Computed values

| Formula | Space group | Case | Theory | Remark | Result |
|---|---|---|---|---|---|
| TaVGe | Imma | -1.6% uniaxial strain along [100] | PET-OMat-S (machine-learned potential) | - | strain energy 2.129 meV per atom; uniaxial stress σ (positive in tension) -2.674 GPa |
| Ti3SbO2 | P-3m1 | - | PBEsol | - | density of states within about 0.2 eV of the Fermi energy 0.835 states/eV per atom |
| RuNi3Cu3Al | R3m | - | r2SCAN | - | atomic volume 11.6 Å3/atom |
| Au3GaTe4 | I-42m | - | PBEsol | without LO-TO splitting | highest Γ-point phonon frequency 192 1/cm |
| Ag2Al | Pmmn | - | r2SCAN | - | atomic volume 16.7 Å3/atom |
| V5ReFe4 | P4/mmm | - | PBEsol | - | atomic volume 11.9 Å3/atom |
| Cs2PbF2Br2Cl2 | Fmmm | - | BLYP | doubtful: it includes the strain energy of another functional's geometry | ΔEf -1.75 eV/atom |
| tetragonal tungsten trioxide | P4/nmm | - | r2SCAN | - | structural energy difference relative to the P21/c form 8.35 meV per atom |
| VCo2Pb | Fm-3m | - | PET-OMat-S (machine-learned potential) | - | bulk modulus 143 GPa |
| Hf5ZrS3 | R3 | - | MACE-MPA-0 (machine-learned potential) | - | ΔEf -0.99 eV/atom |
| Ba2Ag4CuGe3 | P-4m2 | - | PET-MAD-S 1.6 (machine-learned potential) | - | bulk modulus 62 GPa |
| TiFe3Al2 | P4/mmm | (001)-plane biaxial strain: -2.4% | PBEsol | - | atomic volume 11.5 Å3/atom |
| Ba3Sr2CaPd3Ag3 | C2 | (100)-plane biaxial strain: +2% | HSE06 | - | density of states within about 0.4 eV of the Fermi energy 0.436 states/eV per atom; strain energy 4.280 meV per atom; average of the two in-plane principal stresses (tension taken as positive) 1.033 GPa |
| WFe3Si2 | P4/mmm | under 3 GPa pressure | r2SCAN | - | calculated band gap Eg 0.00 eV |
| CoNiAlSi2 | P21/m | - | r2SCAN | - | density of states within about 0.4 eV of the Fermi energy 0.220 states/eV per atom; configurational energy (P2/c ordering taken as zero) 2.930 meV per atom |
| CoAgPtNiAl4 | Pmmm | - | HSE06 | doubtful: it relaxed to a cell whose proportions differ from the given one's by over 8% | ΔEf -0.63 eV/atom |
| BaMg2LaCo | P4/mmm | - | SevenNet-l3i5 (machine-learned potential) | - | atomic volume 29.5 Å3/atom |
| carbon tetrafluoride | C2/c | under 8 GPa pressure | HSE06+D3 | - | frequency of the lowest Γ-point optical mode (negative values denote imaginary frequencies) 88.03 1/cm |
| Li4SnSiS6 | P1 | +4.5% [100] uniaxial strain | WC | - | calculated direct gap Eg,dir 2.312 eV |
| Ge2N2O | Imm2 | (100)-plane biaxial strain: +1% | LDA | - | effective mass of electrons 0.36 mₑ |
| Ge7Si4C3 | R3m | (0001)-plane biaxial strain: +0.8% | PBEsol | - | density of states within about 0.4 eV of the Fermi energy 0.116 states/eV per atom; strain energy 1.259 meV per atom; average of the two in-plane principal stresses (tension taken as positive) 1.477 GPa |
| Ni2AgAl4 | R3m | lattice fixed to that of Ni2CuAl4 | r²SCAN+rVV10 | - | density of states within about 0.2 eV of the Fermi energy 0.383 states/eV per atom |
| Cu2CdSiS2Se2 | C2 | - | HSE06 | - | effective mass of electrons 0.18 mₑ |
| Mg3Cd2ZnSe6 | P-4m2 | - | r2SCAN | - | ΔEf -1.12 eV/atom |
| FeRuGa | Amm2 | - | r2SCAN | - | density of states within about 0.4 eV of the Fermi energy 0.696 states/eV per atom; spin polarisation of the electronic states near the Fermi level -19.12 %; highest spin moment of any atom 2.792 Bohr magnetons |
| HgBe4SSe4 | R3m | - | TPSS | - | ΔEf -0.66 eV/atom |
| InAl4As4Sb | I-4m2 | (001)-plane biaxial strain: +2.4% | r2SCAN | - | calculated direct gap Eg,dir 1.279 eV |
| D019 MoCo3 | P63/mmc | (0001)-plane biaxial strain: +1% | mBEEF | - | magnetic moment per atom 0.40 μ_B/atom |
| Ti3Ru2Al | P4/mmm | - | vdW-DF-cx | doubtful: it includes the strain energy of another functional's geometry | ΔEf -0.60 eV/atom |
| ZnHgV2O7 | C2 | C2 site ordering, fraction of unlike pairs = 33% | MS2 | doubtful: it includes the strain energy of another functional's geometry | energy per atom referenced to the C2-ordered phase with 100% unlike pairs 27.67 meV per atom |
| NaScTe2 | R-3m | - | MACE-MPA-0 (machine-learned potential) | - | Voigt–Reuss–Hill shear modulus 19.37 GPa; Hill-averaged Young's modulus 47.73 GPa; single-crystal elastic constant C11 65.85 GPa; single-crystal elastic constant C12 15.88 GPa; single-crystal elastic constant C13 16.29 GPa; single-crystal elastic constant C33 43.10 GPa |
| Fe3PtNi2 | Pmma | - | rSCAN | doubtful: it includes the strain energy of another functional's geometry | ΔEf -0.16 eV/atom |